DFT results

According to MACE-MPA-0 (machine-learned potential), tetragonal Mo9PtNiCu [P4mm, #99] has a ΔHf of 0.1 eV atom⁻¹.